Formula  Space group  Functional  Result
LiTcF$_5$  C2/c, #15  DFT-r2SCAN  mean spins with what they induce (Tc) 3 μB
Cs$_3$TbEr$_2$S$_6$  C2/m, #12  r2SCAN+rVV10  volume 28.2 Å³ per atom
Ba$_5$Mo$_2$N$_7$  P$\bar{1}$, #2  DFT-r2SCAN  bulk over shear modulus 2.27; longitudinal sound speed 4.15 km/s; transverse sound speed 2.19 km/s; mean sound speed 2.45 km/s; Debye temperature 267 K; minimum lattice thermal conductivity 0.64 W/(m K)
Pd4Pt5Ga4  I4/m  DFT-r2SCAN  interband ε2 (0.5 eV) 68; interband ε2 (0.75 eV) 65; interband ε2 (1 eV) 42; interband ε2 (1.25 eV) 36; interband ε2 (1.5 eV) 29; interband ε2 (2 eV) 20